First-principles data

crystal & space group & theory & second-order elastic constant C44 [GPa] & second-order elastic constant C55 [GPa] & second-order elastic constant C66 [GPa] & second-order elastic constant C15 [GPa] & second-order elastic constant C25 [GPa] & second-order elastic constant C35 [GPa] \\
\hline
Sb1 Se7 Sn4 & Cm, no. 8 & r²SCAN+rVV10 & 16.5 & 15.9 & 34.0 & -1.4 & -0.8 & 3.1 \\